Compound & Symmetry & Functional & Result \\
\hline
Y6SnTe2Se3 & C2/m & r2SCAN+rVV10 & B$_0$ 73 GPa \\
Ca2 Ce1 P4 Th1 & P2/m & r2SCAN+rVV10 & mean Ca Bader volume 14.0 Å^3; mean Ce Bader volume 19.7 Å^3; mean Th Bader volume 21.9 Å^3; mean P Bader volume 32.5 Å^3 \\
enargite-type Cu$_3$PSe$_4$ & - & r²SCAN & m$_h$* along a 0.35 m_e; hole effective mass along the b axis 1.1 m_e; c-axis hole effective mass 1.4 m_e \\
Ba4YNb3O12 & Im-3m & r²SCAN & wavelength of the dip in reflectivity 720 nm; R at the reflectance dip 2 % \\
H4 K1 Rb1 Sr1 & I4mm & r2SCAN + spin-orbit coupling & spin-orbit-induced spin splitting in the valence band 5 meV; conduction-band spin splitting 0.00 meV \\
La2 Ni1 O6 Tl1 & P2$_1$/c & r2SCAN+U shifted to the HSE06 gap & refractive index at 589 nm at 45° to the c axis 2.67; refractive index along the b axis at 589 nm 2.99; 589 nm refractive index along an indicatrix axis inclined at 13° to a 3.21 \\
As2 Cu1 Pd1 Sr1 & P4/nmm & r²SCAN & Drude plasma frequency 3.80 eV; RMS Fermi velocity 6.18 ×10⁵ m/s; electrical resistivity times electron MFP 21.7 ×10⁻¹⁶ Ω m²; plasma frequency along the direction where it is lowest 2.44 eV; max. plasma freq. 4.32 eV; product of bulk resistivity and mean free path (ρ$_{0λ}$) along the optimal axis 17.2 ×10⁻¹⁶ Ω m² \\
Ga2 In5 Y4 & P2/m & r²SCAN & stiffness coefficient c$_{46}$ 2.5 GPa \\